Computed values

* Ac₂BiO₂ (No. 64): r2SCAN net magnetic moment 0.00 μB/atom
* HfMoC₂ (No. 194), (10-13) face: r2SCAN surface energy 2.81 J/m2
* LiCrF₆ (No. 148): r2SCAN+U formation energy -2.56 eV/atom
* Al3Si33BC36 (Cm): HSE06 calculated band gap 2.93 eV
* NaTaSeS (P63mc), (10-12) surface: r2SCAN+rVV10 (remark: may be polar) surface energy 1.01 J/m2
* CsCa3BiTi3Ta2O16 (P-1): r2SCAN bulk modulus 106 GPa
* Na₂HgCl₄ (sodium tetrachloromercurate(II)) (No. 227): G0W0 from r2SCAN calculated band gap by G0W0 5.41 eV
* Ni₆GeAsP (No. 190): r2SCAN net magnetic moment 0.00 μB/atom
* HgZnGa₃As₃Se₂ (No. 5): r2SCAN+rVV10 calculated band gap 0.75 eV
* NaNi₂Al₂Ge₂SbO₁₂ (No. 146): r2SCAN+U (remark: the magnetic order is undecided) net magnetic moment 0.20 μB/atom
* GdAsO₄ (gadolinium orthoarsenate) (No. 141): r2SCAN largest atomic moment 6.88 μB, magnetisation 0.00 T, lead of parallel spins over the best other order -1 meV per magnetic atom
* Pr₄YAu₂Bi (No. 140): r2SCAN+rVV10 (remark: 4f moments left out) net magnetic moment 0.00 μB/atom
* ScAuGe (No. 216), (100) face: r2SCAN work function 3.94 eV
* CsAgThTe₃ (No. 63): r2SCAN+rVV10 density 6.41 g/cm³, energy above competing phases -46 meV/atom, cohesive energy 4.16 eV/atom
* SrAg₂GeS₄ (No. 23), elements: metals: r2SCAN+rVV10 energy of the cheapest swap of two unlike atoms 0.90 eV
* AgBi₈Sc₇(BO₃)₁₆ (No. 2): r2SCANh calculated band gap 1.52 eV
* Ni8N (Pmma): r2SCAN (remark: the magnetic order is undecided) net magnetic moment 0.00 μB/atom
* TaMoS (No. 129): r2SCAN formation energy -0.40 eV/atom
* Bi₂CrVO₈ (No. 82): r2SCAN+U net magnetic moment 0.08 μB/atom
* Na₂SiO₃ (disodium metasilicate) (No. 9): HSE06 calculated band gap 5.70 eV
* Cs₂S (caesium sulphide) (No. 140): r2SCAN+rVV10 shear modulus 8 GPa, Young's modulus 20 GPa
* Bi₃Ge₅BPoO₁₈ (No. 1): r2SCANh formation energy -1.65 eV/atom
* Sr17In2Sn17O36 (Pm): HSE06+D3 formation energy -2.00 eV/atom
* AlSbSiO₆ (No. 102): DD-r2SCANH with spin-orbit coupling excess of the least direct gap over the band gap by DD-r2SCANH 0.00 eV